Calculated properties

* LiZrIrSi (F-43m, No. 216): PBEsol elastic constant C44 102.1 GPa, Poisson's ratio (Hill average) 0.299, longitudinal speed of sound in a polycrystal 5.535 km/s, transverse speed of sound in a polycrystal 2.961 km/s, elastic Debye temperature 403.4 K
* zinc zirconate (ZnZrO3) (R3c, No. 161): PET-OMat-S (machine-learned potential) elastic constant C44 55.48 GPa, Poisson's ratio (Hill average) 0.309, longitudinal speed of sound in a polycrystal 6.286 km/s, transverse speed of sound in a polycrystal 3.307 km/s, elastic Debye temperature 479.8 K
* RaAgSF (P4/nmm): PET-MAD-S 1.6 (machine-learned potential) elastic constant C44 21.22 GPa, Poisson's ratio (Hill average) 0.336, longitudinal speed of sound in a polycrystal 3.269 km/s, transverse speed of sound in a polycrystal 1.623 km/s, elastic Debye temperature 190.5 K
* Y2PdZn (P4/mmm): SevenNet-l3i5 (machine-learned potential) elastic constant C44 17.83 GPa, Poisson's ratio (Hill average) 0.378, longitudinal speed of sound in a polycrystal 3.960 km/s, transverse speed of sound in a polycrystal 1.752 km/s, elastic Debye temperature 208.7 K